{"compound": "interstitial O at the asymmetric 48.9° Σ51 (1 -4 0)/(-10 -2 7) grain boundary in bcc Mo", "system": "MLIP stability rank 23/121 (rank 1 most stable), solute coverage 0.81 atoms/nm²", "method": "r2SCAN + Landauer transport", "remark": "this method missed its lab check on pure metals' clean boundaries", "impurity-induced excess boundary resistance (resistance × area) [fΩ m²]": 0.023, "RA product [fΩ m²]": 1.04, "mean electron reflection probability for incidence from the (1 -4 0) grain [%]": 56.9, "mean electron reflection probability for incidence from the (-10 -2 7) grain [%]": 54.7, "specific Landauer conductance (per unit area) [×10¹⁵ S/m²]": 0.5359}
{"compound": "Mg impurity at the fcc Cu Σ9 (221)[1-10] symmetric tilt GB", "system": "substitutional at Cu site, 2.61 solute atoms/nm²", "method": "PBEsol + Landauer transport", "remark": "the same calculation in r2SCAN missed its lab check on pure metals' clean boundaries; may not be converged", "impurity-induced excess boundary resistance (resistance × area) [fΩ m²]": -0.015, "RA product [fΩ m²]": 0.231, "mean electron reflectivity [%]": 20.9, "specific Landauer conductance (per unit area) [×10¹⁵ S/m²]": 0.9027}